Computed values

formula; space group; case; theory; remark; result
F6RuTl(11-20); No. 166; 11.6 Å film; HISS; -; E_vac − E_VBM 10.1 eV
AgCu2Pt; No. 139; -; MACE-MPA-0 (machine-learned potential); -; mean atomic volume 14 Å^3/atom
HgIn9Ti4; No. 6; middle pair; DFT (PBEsol); doubtful: the reference from which the result counts may be unsound; binding energy Eb of the defect pair (negative for attraction) 0.003 eV
HfPd; Cmcm; Zn substituting for Pd, 1 in 12; DFT (r2SCAN); -; ΔE_sub 1.3 eV
AgScZn2; No. 225; -; DFT (r2SCAN); -; a-axis lattice constant 6.399 Å
IrSn4; P4/nbm; (100) surface, 12.7 Å film; HSEsol; doubtful; near-Fermi-level density of states (DOS, window half-width ≈ 0.2 eV) 0.423 states/eV per atom
VTi3C3N; R3m; P substituting for N, 1 in 4; TM; -; near-Fermi-level density of states (DOS, window half-width ≈ 0.4 eV) 0.339 states/eV per atom
Al2BiLaO6; No. 44; -; DFT (r2SCAN); -; "computed largest energy gap near the Fermi level 3.918 eV; computed E_LUMO − E_HOMO 3.918 eV"
MoPd3(100); No. 139; 3.8 Å film; DFT (LDA); -; computed energy band gap 0.0 eV
F6Fr2LuRb(110); No. 225; 13.6 Å film; HISS; -; computed direct gap Eg,dir 7.822 eV
La2O9W2; No. 2; Cd_La defect (site 2 of 2), 1 in 4; DFT (PBEsol); -; "cell spin magnetic moment 1 μB; largest local spin magnetic moment μ_spin 0.386 μB"
Si2V2W; No. 127; Ge_Si defect, 1 in 12; HISS; -; near-Fermi-level density of states (DOS, window half-width ≈ 0.4 eV) 0.401 states/eV per atom
As4Ba3Si2; No. 15; P_As defect (next to 2 Si), 1 in 16; PET-OMat-S (machine-learned potential); -; ΔE_sub -0.1 eV
TaZn7; No. 225; neutral O_i defect, 32-atom cell; r2SCAN+rVV10; -; near-Fermi-level density of states (DOS, window half-width ≈ 0.4 eV) 0.323 states/eV per atom
Cs4Re6Se13; No. 15; -; DFT (LDA); doubtful: it includes the strain energy of another functional's geometry; formation energy per atom -0.7 eV/atom
PSU; No. 129; neutral V_U defect, 24-atom cell; PBEsol+D3(BJ)-ATM; -; "near-Fermi-level density of states (DOS, window half-width ≈ 0.4 eV) 1.442 states/eV per atom; spin polarization near the Fermi level 58.36 %; cell spin magnetic moment 11.52 μB; largest local spin magnetic moment μ_spin 1.569 μB"
Lu2Ni2In; P4/mbm; (100) surface, 7.2 Å film; DFT (PBEsol); -; work function φ 3.4 eV
Hf2CN; Pmm2; O substituting for N (site 3 of 4), 1 in 8; DFT (r2SCAN); -; "a-axis lattice constant 4.573 Å; unit-cell parameter b 4.575 Å; c-axis length 9.153 Å; doped-site bond distance d_avg, averaged over the 6 nearest neighbours 2.364 Å; relative change in volume per atom 0.086 %"
GaLaSe2(001); No. 63; 8.4 Å film; DFT (r2SCAN); doubtful: the gap is so narrow that the bands may be crossed or inverted; computed energy band gap 0.1 eV
CdHg4Se4Te(100); No. 119; 6.6 Å film; DFT (PBEsol); -; electron affinity (EA) 4.5 eV
H6Mg2Ru(111); No. 225; 11.4 Å film; hybrid DFT (HSE06); -; electron affinity (EA) 1.7 eV
SnTaTi; -; film, in (001) orientation,, about 7 Å thick, with Al for the outermost Sn; DFT (PBEsol); -; "mean nearest-neighbour distance 2.794 Å; vertical height h between the lowest and highest atoms 4.205 Å; nearest-neighbour separation between a substitutional atom and the host film 2.794 Å"
H6Rb3Rh; No. 225; -; DFT (r2SCAN); -; CBM effective mass 0.55 mₑ
Pt2RhY; No. 123; neutral Y_Pt defect, 32-atom cell, from the pure elements; r2SCAN-L; doubtful: it includes the strain energy of another functional's geometry; ΔEf 0.2 eV
Se3Sn2Sr(10-10); No. 164; 3.7 Å film; DFT (r2SCAN); -; E_vac − E_VBM 4.8 eV
O4RhSb(010); No. 14; 6.9 Å film; hybrid DFT (HSE06); -; computed energy band gap 2.2 eV
AgLa4Zn3; No. 123; Pd_Ag defect, 1 in 4; DFT (PBEsol); -; near-Fermi-level density of states (DOS, window half-width ≈ 0.4 eV) 0.948 states/eV per atom
PtS8Sn2V; No. 8; nanosheet, 1 layer; DFT (LDA); doubtful; electron affinity (EA) 5.6 eV
quaternary Heusler CoCrFeGe(110); No. 216; 4.0 Å film; hybrid DFT (HSE06); -; "near-Fermi-level density of states (DOS, window half-width ≈ 0.2 eV) 0.308 states/eV per atom; spin polarization near the Fermi level 50.64 %; largest local spin magnetic moment μ_spin 3.503 μB"
Br3ClPdTl2; No. 38; -; optB88-vdW; -; CBM effective mass 0.68 mₑ
Co6Ge4ScSi2(10-11); No. 191; 11.2 Å film; DFT (PBEsol); -; specific surface energy 2.0 J/m^2
Ir3Mo2Pt3; No. 6; -; hybrid DFT (HSE06); doubtful: it includes the strain energy of another functional's geometry; formation energy per atom -0.2 eV/atom